Simulation summary

Compound, Symmetry, Theory, Shear modulus [GPa], Young's modulus [GPa]
Os2Fe2EuB4, "P-4, #81", DFT-PBE, 112, 286
MoTiC2, "P6_3/mmc, #194", DFT-r2SCAN, 197.2, 484
BiAgBa, "P6_3/mmc, #194", r2SCAN+rVV10, 26, 65
AcCmO3, "Pnma, #62", DFT-r2SCAN, 53, 140
Ir2EuB2, "Fddd, #70", DFT-PBE, 62, 167
AlCaN, "P4/nmm, #129", DFT-r2SCAN, 61, 148
Cu2MgGd, "Fm-3m, #225", DFT-PBE, 15, 42
orthorhombic Zn2BaAs2, -, r2SCAN+rVV10, 36, 91